Simulation summary

PBE0-D3(BJ) predicts that gaseous SbCl2I has a Sb-Cl bond length (central atom to ligand) of 2.340 angstrom, a Sb-I bond length (central atom to ligand) of 2.706 angstrom, a partial charge on the central Sb from IAO population analysis of 0.91 e and a net atomic charge of the central antimony atom by Bader partitioning of 1.41 e.
ωB97X-D3(BJ) predicts that gaseous SbCl⁻ (doublet, anion of: antimony monochloride) has an interatomic distance d(Sb-Cl) of 2.462 angstrom.